| crystal | space group | system | method | remark | result |
|---|---|---|---|---|---|
| orthorhombic intermetallic CdZr3 | No. 69 | - | SevenNet-0 (machine-learned potential) | - | cell volume per atom 22 Å³ per atom |
| monoclinic intermetallic Mn4GaAl5 (100) | No. 12 | 17.7 Å slab | optPBE-vdW | - | density of states within about 0.2 eV of the Fermi energy 0.742 states/eV per atom; spin polarisation of the electronic states near the Fermi level -20.42 %; maximum local spin moment 3.418 Bohr magnetons |
| Ga4SeS3 | P-6m2 | Pb substituting for Ga (site 4 of 4), 1 in 24 | DFT (LDA) | - | calculated widest gap in the density of states around E_F 0.452 eV; calculated energy gap between occupied and unoccupied states 0.000 eV |
| orthorhombic intermetallic Sc3Cu | No. 71 | - | DFT-HSE06 | doubtful: it includes the strain energy of another functional's geometry | E_f -0.1 eV/atom |
| tetragonal intermetallic TiRu5Al4 (110) | No. 123 | 4.2 Å slab | DFT-r2SCAN | - | WF 4.7 eV |
| 4Hb-TaSe2 | - | substitutional Na on the Ta site (site 2 of 2), 25% Na-doped | r²SCAN+D3(BJ) | - | lattice constant a 3.422 Å; cell parameter along the c axis 26.34 Å; average distance from the dopant site to its 6 nearest neighbors 2.966 Å; relative change in volume per atom 1.755 % |
| Mg4Au2In | R-3m | (10-11) surface, 7.9 Å film | DFT-r2SCAN | doubtful | density of states within about 0.2 eV of the Fermi energy 0.317 states/eV per atom |
| orthorhombic scandium rhodium germanide ScRhGe | No. 62 | - | DFT-PBEsol | - | calculated band gap E_g 0.0 eV |